gas-phase dissociation AlCpMe2 → AlCpMe + CH3 by CCSD(T)//ωB97X-D3(BJ) (remark: not checked against measurements) -> bond dissociation energy D_0 3.29 eV